[GGA-PBE] GeFe2O4 in Fd-3m, -1.6% uniaxial strain along [111]: magnetic moment = 1.14 μB per atom
[GGA-PBEsol] CdSbScS4 in I-4: density = 3.642 g/cm³, mean distance to the nearest neighbour = 2.480 Å, lattice constant a = 5.601 Å, lattice constant c = 11.84 Å, mean distance from the Sc site to its 4 nearest neighbours = 2.441 Å
[rVV10] Ge3SiC2 in P3m1: volume = 16.1 Å³ per atom
[GGA-PBE] MoNbN2 in I4_1/amd (remark: doubtful: it includes the strain energy of another functional's geometry): energy relative to the P-6m2 structure = 85.10 meV/atom